First-principles data

monoclinic La4RhPt (space group C2/c) by r2SCAN meta-GGA -> mean Bader charge on lanthanum atoms 1.04 e, mean Bader charge on rhodium atoms -2.01 e, mean Bader charge on platinum atoms -2.17 e
orthorhombic LaRhSi2 (space group Pnma) by r2SCAN meta-GGA -> intraband plasma frequency 1.94 eV, rms band velocity at the Fermi level 2.44 ×10⁵ m/s, ρ0 × λ 35.4 ×10⁻¹⁶ Ω m², lowest plasma frequency ωp 1.38 eV, maximum plasma frequency 2.20 eV, ρλ product along the best axis 29.2 ×10⁻¹⁶ Ω m²